{"formula": "Na2AlBr5", "sg": "Cmcm, No. 63", "xc": "r2SCAN with spin–orbit coupling", "r2SCAN Eg w/ SOC [eV]": 3.52}
{"formula": "Ca5Al2N4", "sg": "Cmce, No. 64", "xc": "DFT-r2SCAN", "C11 [GPa]": 148, "C12 [GPa]": 42.4, "C13 [GPa]": 40.4, "C22 [GPa]": 154, "C23 [GPa]": 36.1, "C33 [GPa]": 138}